First-principles data

* orthorhombic Ba1 Nb1 O4 Rb1 (P2₁2₁2₁, No. 19): evGW0 calculated bandgap energy 6.94 eV
* pyroxene-type BiGaO₃: DFT-HSE06 calculated bandgap energy 3.08 eV
* monoclinic Cs2 H8 Mg3 (C2/m, No. 12): DFT-HSE06 calculated bandgap energy 3.75 eV
* rhombohedral Al2 C2 Mg2 S1 (R3̄m, No. 166): r²SCAN+rVV10 calculated bandgap energy 2.10 eV
* MgB50C2 (P-4): DFT-HSE06 calculated bandgap energy 2.18 eV
* ZnCo3Fe8O16 (R3m): r²SCAN+U calculated bandgap energy 1.02 eV
* ReSi18N30H11 (P1): DFT-HSE06 calculated bandgap energy 2.00 eV
* cubic Ga1 Ir1 Sc1 Zn1 (F4̄3m, No. 216): DFT-r2SCAN calculated bandgap energy 0.00 eV
* tetragonal Bi4 Ca1 Fr4 Sr3 (P4̄2m, No. 111): HSE06 with spin-orbit coupling calculated bandgap energy 0.73 eV
* monoclinic Cu1 Ni1 S4 Y1 (Pc, No. 7): r²SCAN+rVV10 calculated bandgap energy 0.21 eV
* monoclinic Al4 Ge1 O8 (P2₁/c, No. 14): DFT-HSE06 calculated bandgap energy 5.94 eV
* orthorhombic Cs1 Fe1 O2 (P2₁2₁2₁, No. 19): DFT-HSE06 calculated bandgap energy 4.77 eV
* orthorhombic Ge1 S2 (F222, No. 22): DFT-HSE06 calculated bandgap energy 3.74 eV; vs experiment: Ge1 S2 (phase not stated): band gap = 3.4 eV
* W7Ge3 (P42/m): DFT-r2SCAN calculated bandgap energy 0.00 eV
* Mn2TiSe4 (Cmmm): DFT-HSE06 calculated bandgap energy 0.38 eV
* rhombohedral Co1 Mn4 (R3̄m, No. 166): DFT-r2SCAN calculated bandgap energy 0.00 eV
* CaC2-III (C2/m): DD-r²SCANH calculated bandgap energy 4.63 eV
* AuGaZrO4 (C2/c): DFT-r2SCAN calculated bandgap energy 1.62 eV
* monoclinic Ag4 Ca1 Mg1 O4 (P2₁, No. 4): DFT-r2SCAN calculated bandgap energy 1.26 eV
* cubic Fe1 Ga3 Sc1 (Pm3̄m, No. 221): DFT-r2SCAN calculated bandgap energy 0.00 eV
* CrWN2 (Cmcm): DFT-HSE06 calculated bandgap energy 0.34 eV
* monoclinic Cu3 Ge1 O5 (P2/m, No. 10): DFT-r2SCAN calculated bandgap energy 0.47 eV
* tetragonal SiS2 (I-42d): DFT-HSE06 calculated bandgap energy 4.20 eV
* LiSm2YTe5 (Cmc21): r²SCAN+rVV10 (remark: 4f levels left out) calculated bandgap energy 0.56 eV